- tetragonal NiIrCu₆ in P4/mmm, +2% biaxial strain in the (001) plane: r²SCAN strain along the (001) plane normal -3.712 %
- YTi2N3 in I4/mmm, +1% biaxial strain in the (001) plane: r²SCAN strain along the (001) plane normal -0.519 %
- Sr4Au3Sb in I4/mmm, +2% biaxial strain in the (001) plane: r²SCAN strain along the (001) plane normal -1.453 %
- tetragonal Hf₃FeIr₂ in P4/mmm, -2.4% biaxial strain in the (001) plane: r²SCAN strain along the (001) plane normal 2.479 %
- tetragonal PtRhCo₈ in P4/m, +2% biaxial strain in the (001) plane: r²SCAN strain along the (001) plane normal -2.792 %
- tetragonal MgAg₂ZrSe₄ in I4̄, +2.4% biaxial strain in the (001) plane: HSE strain along the (001) plane normal -3.633 %
- tetragonal HfTiGe₂O₈ in I4̄, -0.8% biaxial strain in the (001) plane: r²SCAN strain along the (001) plane normal 0.752 %
- Ce2CuRuSi2 in P-4m2, -1.5% biaxial strain in the (001) plane: GGA-PBEsol strain along the (001) plane normal 1.500 %
- tetragonal Mn₂CoInN in P4/mmm, +1% biaxial strain in the (001) plane: GGA-PBEsol strain along the (001) plane normal -0.871 %
- tetragonal Li₂MnSiSe₄ in I4̄2m, +1.5% biaxial strain in the (001) plane: HSE strain along the (001) plane normal -1.812 %
- tetragonal MnGaGe in P4/nmm, -1% biaxial strain in the (001) plane: GGA-PBEsol strain along the (001) plane normal 0.554 %
- tetragonal TaPt₆Sn in P4/mmm, -1.5% biaxial strain in the (001) plane: r²SCAN strain along the (001) plane normal 1.726 %
- tetragonal ordered Mo₀.₅W₀.₅Si₂ in P4/nmm, +2% biaxial strain in the (001) plane: r²SCAN strain along the (001) plane normal -0.617 %
- chalcopyrite CuBSe₂ in I4̄2d, -4.5% biaxial strain in the (001) plane: HSE strain along the (001) plane normal 4.727 %
- tetragonal InSe in I4/mmm, -0.5% biaxial strain in the (001) plane: r²SCAN strain along the (001) plane normal 0.294 %
- tetragonal YFeIrSi₂ in I4̄m2, +2% biaxial strain in the (001) plane: r²SCAN strain along the (001) plane normal -1.374 %
- UPt in Cmcm, +3.6% biaxial strain in the (001) plane: GGA-PBEsol strain along the (001) plane normal -5.333 %
- tetragonal Ti₅MoCo₄ in P4/mmm, +2.25% biaxial strain in the (001) plane: r²SCAN strain along the (001) plane normal -1.440 %
- tetragonal YAu₂GaAl in P4/nmm, +0.8% biaxial strain in the (001) plane: r²SCAN strain along the (001) plane normal -1.009 %
- RhNi4 in I4/mmm, +2% biaxial strain in the (001) plane: GGA-PBEsol strain along the (001) plane normal -2.638 %
- tetragonal Ni₂AuZn in I4/mmm, -1.5% biaxial strain in the (001) plane: r²SCAN strain along the (001) plane normal 2.530 %
- tetragonal AgAlGeO₄ in I4̄, +2.4% biaxial strain in the (001) plane: r²SCAN strain along the (001) plane normal -3.365 %